Q: What does ωB97M-V/SMD//B3LYP-D4 with no outer waters give for the reaction [Cu(H2O)6]²⁺ + C3H3N2⁻ ⇌ [Cu(C3H4N2)(OH)(H2O)3]⁺ + 2 H2O in aqueous solution (ligand, in any protonation state: pyrazole) (remark: this method missed its lab check; the method's mean absolute error on like measurements is 8.1 log units)?
A: The common logarithm of the equilibrium binding constant at 25 °C is 18.5 and the ΔG° of reaction at 25 °C is -105.6 kJ/mol.

Task: estimate the PW6B95-D3(BJ)//ωB97X-D3(BJ) result for the gas-phase reaction Al(CH3)3 + Si(OCH3)(OSiH3)3 → Al(CH3O)(CH3)2 + Si(CH3)(OSiH3)3 (second reactant: a molecular model of a methoxy group; surface modeled: silica) (remark: not checked against measurements).
Answer: enthalpy change from reactants to products at 298 K -38.3 kJ/mol

Task: estimate the r2SCAN+rVV10 result for single Ni atom on freestanding monolayer h-BN with a tetravacancy (one B and its three nearest neighbours missing) (relaxed adsorption geometry).
Answer: Bader partial charge of nickel -0.07 e, Hirshfeld moment on Ni 0.00 Bohr magnetons, total magnetic moment 0 Bohr magnetons and shortest nickel–boron distance 1.90 Å

Task: estimate the r2SCAN on HSE06 geometries result for Zn_Si in alpha-quartz silica [P3_221] (charge -1, spin 1/2, about C2 symmetry, nucleus: O with 2 Si at 1.61 to 1.62 Å, 2.69 Å from the atom with the most spin, mean of 2 alike).
Answer: ¹⁷O quadrupolar coupling constant CQ -5.13 MHz and N↑ − N↓ in the atom's Voronoi cell 0.008 electrons

Task: estimate the scalar-relativistic r2SCAN result for an isolated system of one neutral antimony atom and one neutral hafnium atom (lowest-energy state found, separate α and β spatial orbitals).
Answer: Nα − Nβ at R = 2 Å 1, Nα − Nβ at R = 2.2 Å 1 and Nα − Nβ at R = 2.4 Å 1

Q: What does transition-state theory on rev-vdW-DF2//r2SCAN+rVV10 (no better than guessing on published processes) give for the initial uptake of (cyclopentadienyl)tris(dimethylamido)hafnium after the inhibitor pyrrole (100 Pa; a full layer wherever it stays) on pristine Cu(111) compared to a-HfO2 with a surface OH density of 6.7 per nm² (p_precursor = 10 Pa) (remark: this method missed its lab check on sticking probabilities; first steps on ideal surfaces, not a film's selectivity; one patch of a glass that a learned potential made; this approach missed its lab check on selectivity; uptake on Cu(111) is rough; uptake on HfO2 is rough)?
A: The decadic logarithm of the uptake rate ratio r(Cu(111))/r(HfO2) at 150 °C is -1.6.

Task: estimate the r2SCAN ΔSCF on r2SCAN+rVV10 geometries result for a C atom (in C2H5N; bonded to 2 H and N, and to Ru of the surface) of reacted Ta(NMe2)5 (split into C8H24N4Ta (on Al and Ru), C2H5N (on Al and Ru) and H (on Ru)) on bare, unpassivated (110) RuAl (areal coverage of 1.00 per square nanometer) (remark: its lab check passed, but had no case like this; other products may be lower).
Answer: Fermi-referenced C 1s XPS binding energy calibrated to a single measured peak 284.81 eV

Task: estimate the HSE06 ΔSCF result for an O atom (bonded to 2 Si at 1.62 to 1.69 Å with an angle of 140°; 3.4 Å from the defect's centre; 1.0 Å into the amorphous SiO2 from the Si/SiO2 interface at the channel's upper face) at a Si dangling bond (backed by three Si) (charge -1; 0.2 Å into the Si from the Si/SiO2 interface at the channel's upper face) in a stack of HfO2 on SiO2/Si(001) (remark: atoms' shifts narrowly missed their lab check; one small model of the interface).
Answer: defect-induced shift in the O 1s binding energy of the same atom -0.55 eV

Q: What does DFT-r2SCAN give for an O atom (bonded to 2 In, 1 Ga and 1 Zn; 3.86 Å from the defect) at interstitial H (charge +1; as a hydroxyl; nearest metals Ga at 2.4 Å, Zn at 2.4 Å, In at 3.1 Å, Ga at 3.3 Å and Ga at 3.3 Å) in low-density a-InGaZnO4 model with ρ = 5.24 g·cm⁻³ (remark: not checked against measurements; a learned potential made the glass; without the cell's charged background, about 0.2 eV higher per unit of positive charge; with the core hole its sign may differ)?
A: The ΔEB(O 1s, initial state) with respect to the pristine-film O average is 0.39 eV and the initial-state chemical shift of the O 1s XPS binding energy from the same atom's defect-free value is 0.43 eV.

Task: estimate the CCSD(T)//ωB97X-D3(BJ) result for the gas-phase dissociation PO2 → PO + O (remark: not checked against measurements).
Answer: bond strength (BDE, 0 K) 5.10 eV

Q: What does DFT-r2SCAN give for an O atom (bonded to 4 In; 3.53 Å from the defect) at interstitial H (charge +1; as a hydroxyl; nearest metals In at 2.7 Å, In at 2.7 Å, In at 2.8 Å, In at 2.8 Å and In at 2.9 Å) in amorphous indium gallium zinc oxide with an atomic ratio of In:Ga:Zn = 10:1:1 (remark: not checked against measurements; a learned potential made the glass; without the cell's charged background, about 0.2 eV higher per unit of positive charge; with the core hole its sign may differ)?
A: The ΔEB(O 1s, initial state) with respect to the pristine-film O average is -0.08 eV and the initial-state chemical shift of the O 1s XPS binding energy from the same atom's defect-free value is 0.27 eV.

Q: What does harmonic transition-state theory on rev-vdW-DF2 give for the bond-breaking step HCN* → CH* + N* on nitrogen-precovered ruthenium (0001), 5.9 N nm⁻² (A = 1.02 nm²) (remark: this method missed its lab check on clean surfaces' barriers; the barrier may be too high, as the path starts above the reactants' lowest state)?
A: The base-10 logarithm of the forward reaction rate constant in s⁻¹ at 200 °C is 0.6, the base-10 logarithm of the forward reaction rate constant in s⁻¹ at 300 °C is 2.7, the base-10 logarithm of the forward reaction rate constant in s⁻¹ at 400 °C is 4.2 and the lg(k_rev/s⁻¹) at 300 °C, site-normalised, unit coverages is 0.2.

Task: estimate the r2SCAN with HSE06 band edges result for Mn_i in ordered Ge0.25Si0.75 [P-4m2] (alloy with an ordered atomic arrangement) (remark: a lower state may be missing; a charge may not be stable; such peaks were too low in GaN; this method missed its lab check on levels).
Answer: photoluminescence peak energy for radiative recombination of a conduction-band electron with the defect in charge state +2 0.62 eV

Q: What does r2SCAN+rVV10 give for monoclinic P21/c ZrO2 doped with 12.5% Ti on the cation sites (coherent with the (111) plane of the polar phase at +2% biaxial strain, in its own most stable orientation, one SQS supercell (Zr28Ti4O64))?
A: The ECN of Ti is 6.1, the mean bond distance of Ti to its bonded neighbours is 2.025 Å, the ECN of Zr is 6.7, the mean bond distance of Zr to its bonded neighbours is 2.136 Å, the ECN of O is 3.3 and the mean bond distance of O to its bonded neighbours is 2.116 Å.

Q: What does PBE0-D3(BJ) give for gaseous [Mo(OH)5]2 (remark: a ground state's spin is unsure)?
A: The relative energy of the broken-symmetry singlet (triplet = 0) is 0.0 kJ/mol.

Q: What does optB88-vdW//rev-vdW-DF2 give for vanadium(II) fluoride [P4_2/mnm] (remark: has imaginary modes; open d shells are described poorly without a U; only collinear orders in a small cell were searched)?
A: The total magnetic moment per formula unit is 0.00 Bohr magnetons and the maximum local magnetic moment is 2.65 Bohr magnetons.